Simulation summary

Compound  Symmetry  Theory  Remark  Result
Cs$_{2}$Zr$_{7}$CCl$_{18}$  R-3  r2SCAN+rVV10  -  magnetization M 0.00 Bohr magnetons per atom
TiVCr  Imma  r²SCAN  -  magnetization M 0.00 Bohr magnetons per atom
CaCd(OH)$_{2}$Cl$_{2}$  P3m1  r2SCAN+rVV10 shifted to the HSE06 gap  -  ordinary index n$_{o}$ at 589 nm (E ⊥ c) 1.79; refractive index at 589 nm for light polarized along c 1.77
Ag$_{8}$Zn$_{3}$In$_{2}$  P2/m  r²SCAN  -  product of resistivity and electron mean free path along the least favourable axis 14.8 ×10⁻¹⁶ Ω m²
HfPd$_{8}$Zn$_{2}$  C2/m  r²SCAN  -  Hf 5d partial density of states at the Fermi level per eV per Hf atom 0.76; Pd 4d partial density of states at the Fermi level per eV per Pd atom 0.33; Zn 3d partial density of states at the Fermi level per eV per Zn atom 0.010
BaGaBi$_{2}$  P4/mmm  r2SCAN+rVV10  -  width of the hyperbolic frequency range 0.00 eV; mean interband ε″ (800–2500 nm) 40
Tm$_{4}$RhIn  F-43m  r²SCAN  -  reflectivity (450 nm) 56 %; reflectivity (550 nm) 47 %; reflectivity (633 nm) 50 %; reflectivity (650 nm) 52 %
Sc$_{8}$Ga$_{2}$Ge  C2/m  r²SCAN  -  μ_0M_s 0.12 T; spin polarisation at the Fermi level 18 %
Ba$_{2}$RhGa$_{7}$  P-4m2  r²SCAN  -  mean atoms-in-molecules (AIM) charge on Ba 1.21 e; mean atoms-in-molecules (AIM) charge on Rh -0.82 e; mean atoms-in-molecules (AIM) charge on Ga -0.23 e
CsPdSe  C2/m  r2SCAN+rVV10  -  bare intraband plasma frequency ħω_p 2.91 eV; minimum unscreened plasma energy over polarizations 0.18 eV; lowest volume plasmon energy E$_{p}$ 2.25 eV; transparency bandwidth above the plasmon resonance 0.66 eV; solar absorptance at zero transmittance 69 %; fraction of daylight transmitted by a 10-nm-thick film 83 %
melilite-type Sr$_{2}$MnSi$_{2}$O$_{7}$  -  r2SCAN+U shifted to the HSE06 gap  -  n(0) 1.66; clamped-ion dielectric permittivity ε(∞) 2.77; n(589 nm) 1.68; Δn (long-wavelength limit) 0.002; refractive-index anisotropy at 589 nm 0.003; Abbe value 58
AgIr$_{4}$S$_{8}$  C2/m  r²SCAN  metallic, and in good metals electrons carry most of the heat  bulk/shear modulus ratio 2.23; longitudinal speed of sound 4.82 km/s; transverse speed of sound 2.55 km/s; mean sound speed 2.85 km/s; Debye temperature θ$_{D}$ 327 K; minimum lattice thermal conductivity κ$_{min}$ 0.82 W/mK